Li2O (space group P42/mnm), (110) surface, 9.1 Å film by optB88-vdW -> ionisation energy 3.1 eV